DFT results

InAlAsSb in P3m1 was studied in PET-MAD-S 1.6 (machine-learned potential), where its heat of formation equals -0.3 eV atom⁻¹.
Within LDA, rhombohedral LaAlO3 in R-3c (remark: doubtful: it includes the strain energy of another functional's geometry) is found to have a heat of formation of -3.7 eV atom⁻¹. In experiments on it, the formation enthalpy is -1801.6 kJ/mol, or -3.7345 eV/atom (perovskite, 298 K).
LiNi2SnF9 in Cccm was studied in PBE+U, where its heat of formation equals -2.6 eV atom⁻¹.
Within GGA-PBEsol, PbSi3CGe3 in No. 160 (remark: doubtful: it includes the strain energy of another functional's geometry) is found to have a heat of formation of 0.4 eV atom⁻¹.
Nb4VN5 in I4/mmm was studied in GGA-PBEsol, where its heat of formation equals -1.2 eV atom⁻¹.
Hf2TiC2N in No. 156 was studied in r²SCAN, where its heat of formation equals -1.4 eV atom⁻¹.
Within LAK, WRuO5 in No. 107 (remark: doubtful: it includes the strain energy of another functional's geometry) is found to have a heat of formation of -1.6 eV atom⁻¹.
Within GGA-PBEsol, Zr2Ba3Te7 in No. 139 (remark: doubtful: it includes the strain energy of another functional's geometry) is found to have a heat of formation of -1.2 eV atom⁻¹.
Within r²SCAN, Ta3WSe4Te4 in No. 156 (remark: doubtful: it includes the strain energy of another functional's geometry) is found to have a heat of formation of -0.5 eV atom⁻¹.
Within r²SCAN, PbHfBa2O6 in No. 123 (remark: doubtful: it includes the strain energy of another functional's geometry) is found to have a heat of formation of -2.8 eV atom⁻¹.
InN in P-6m2 (started as P-6m2) was studied in LDA, where its heat of formation equals 0.2 eV atom⁻¹. In the lab, InN (P63mc) shows a formation enthalpy of -4.8 kcal/mol, or -0.104 eV/atom (298 K).
Cd6S4SeTe in No. 156 was studied in r²SCAN (remark: doubtful: it includes the strain energy of another functional's geometry), where its heat of formation equals -0.7 eV atom⁻¹.
VTi2HfSi4 in No. 25 was studied in LAK (remark: doubtful: it includes the strain energy of another functional's geometry), where its heat of formation equals -0.4 eV atom⁻¹.
Sn2CuAu in No. 51 was studied in PET-OMat-S (machine-learned potential), where its heat of formation equals -0.1 eV atom⁻¹.
ZnHgMgTe3 in No. 21 was studied in SevenNet-l3i5+D3(BJ) (machine-learned potential), where its heat of formation equals -0.4 eV atom⁻¹.
Within MACE-MPA-0 (machine-learned potential), Tl2Ga2SbBi3 in No. 6 is found to have a heat of formation of 0.0 eV atom⁻¹.
Within LAK, InCoNi in No. 156 (remark: doubtful: it includes the strain energy of another functional's geometry) is found to have a heat of formation of 0.1 eV atom⁻¹.
RbS4I in No. 216 was studied in MACE-MPA-0 (machine-learned potential), where its heat of formation equals 0.3 eV atom⁻¹.
ZrCo2Si2 in No. 139 was studied in MACE-MPA-0 (machine-learned potential), where its heat of formation equals -0.8 eV atom⁻¹.
Within GGA-PBE, Co2Fe15Nd2 in No. 166 is found to have a heat of formation of 0.0 eV atom⁻¹.
Within MACE-MPA-0 (machine-learned potential), AlVHfC in No. 187 (0% unlike-species pairs, P3m1 ordering) is found to have a heat of formation of -0.6 eV atom⁻¹.
Within r2SCAN+rVV10, a 2D form of Ga2InLi3S6 is found to have a heat of formation of -0.9 eV atom⁻¹.
Within SevenNet-l3i5 (machine-learned potential), GeSc2Se2Te2 in No. 119 is found to have a heat of formation of -1.0 eV atom⁻¹.
Within GGA-PBE, NiTi7Si8 in No. 6 is found to have a heat of formation of -0.7 eV atom⁻¹.
antiperovskite ZnMn3C in No. 221 (FM state) was studied in GGA-PBE, where its heat of formation equals 0.0 eV atom⁻¹.
ordered Sn0.5Si0.5O2 in No. 65 was studied in AM05 (remark: doubtful: it includes the strain energy of another functional's geometry), where its heat of formation equals -2.0 eV atom⁻¹.
Within PET-OMat-S (machine-learned potential), CoIr7Hf4 in No. 12 is found to have a heat of formation of -0.7 eV atom⁻¹.
Mo2P3F3 in Cmmm was studied in r²SCAN, where its heat of formation equals -0.9 eV atom⁻¹.
Within GGA-PBE, InSb in P63/mmc is found to have a heat of formation of 0.0 eV atom⁻¹. Measurements on InSb (zincblende, F-43m) find a formation enthalpy of -30.5 kJ/mol (300 K).
Hg2PbS2Se in No. 156 was studied in PET-MAD-S 1.6 (machine-learned potential), where its heat of formation equals -0.3 eV atom⁻¹.
Within MACE-MPA-0 (machine-learned potential), PbSnSi6 in No. 160 is found to have a heat of formation of 0.2 eV atom⁻¹.
MgSn2O5 in Cmcm was studied in GGA-PBEsol, where its heat of formation equals -2.0 eV atom⁻¹.